a-Sn0.49Zn0.32In0.19O1.585 | r²SCAN with HSE06's shift (remark: a learned potential made the glass) | refractive index at 633 nm 2.077
amorphous Zn46Al30In17Hf7 oxide | r²SCAN with HSE06's shift (remark: a learned potential made the glass) | refractive index at 633 nm 1.906
a-In0.76Ga0.24O1.5 | r²SCAN with HSE06's shift (remark: a learned potential made the glass) | refractive index at 633 nm 2.093
a-In0.79Si0.21O1.605 | r²SCAN with HSE06's shift (remark: a learned potential made the glass) | refractive index at 633 nm 1.983
a-Sn0.78Ga0.13Zn0.09O1.845 | r²SCAN with HSE06's shift (remark: a learned potential made the glass) | refractive index at 633 nm 2.070
a-Sn0.54Zn0.37In0.09O1.585 | r²SCAN with HSE06's shift (remark: a learned potential made the glass) | refractive index at 633 nm 2.086
a-Si0.74C0.2N0.06 (2.515 g/cc) | r²SCAN with HSE06's shift (remark: a learned potential made the glass; this method failed a lab check: refractive index) | refractive index at 633 nm 3.675
a-C0.4Si0.38H0.22 (1.914 g/cc) | r²SCAN with HSE06's shift (remark: a learned potential made the glass; this method failed a lab check: refractive index) | refractive index at 633 nm 2.238